Formula  Symmetry  Case  Functional  Remark  Result
4H-SiC  P63mc  Cl on C's site next to Sc on Si's site, in its lowest form at each charge  DD-r2SCAN  not checked against measurements  relaxation volume at charge +1, Fermi level at the top of the valence band 19.7 Å3; relaxation volume (charge state +1, electron reservoir at the CBM) 20.2 Å3; gradient of formation energy against tensile biaxial strain, (001) plane, charge +1, p-type limit (E_F at VBM) -726 meV/%; rate of change of the formation energy with uniaxial-stress tensile strain along [100], q = +1, Fermi energy at the valence band edge, lowest value over orientations -294 meV/%; upper limit over orientations of the formation energy vs. tensile strain slope, uniaxial stress along [100], charge +1, Fermi energy at the valence band edge -280 meV/%
monoclinic HfO2  P21/c  Nb on Hf's site next to Sn on Hf's site, in its lowest form at each charge  r2SCAN  not checked against measurements  relaxation volume at charge -2, Fermi level at the top of the valence band 14.0 Å3; relaxation volume (charge state -2, electron reservoir at the CBM) 12.2 Å3